Formula, System, Theory, Remark, Result
amorphous InGaZnO₄ with a low mass density of 5.24 g cm⁻³, "O atom (neighbours Zn at 1.94 Å (which has 4 O), Zn at 1.96 Å (4 O), In at 2.00 Å (4 O); 3.72 Å from the defect) at an O vacancy (charge 0; the missing O was bonded to 1 In, 1 Ga and 1 Zn; nearest metals Zn at 1.7 Å, In at 1.7 Å, Ga at 2.8 Å, In at 3.1 Å and Ga at 3.3 Å)", HSE06 on r2SCAN geometries, such values missed their lab check; a learned potential made the glass, NQCC C_Q for ¹⁷O -4.64 MHz; asymmetry ηQ of the quadrupole coupling tensor 0.79
amorphous-phase SiO₂, "reaction Si-O + NH3 → Si-NH2 + H-O of one molecule with one Si-O bond, at one 1.61 Å bond picked as typical, with the attacked Si bonded to 4 O, and the leaving O to 2 Si at an angle of 158° to the bond, with the molecule beside it, before it reacts", r2SCAN+rVV10, a learned potential made the glass; other bonds change too, net charge on the attacked Si by Bader partitioning 3.27 e; q_Bader(leaving O) -1.64 e; AIM charge on the nitrogen atom from the reactant molecule -1.33 e; QTAIM charge of the transferred H atom 0.47 e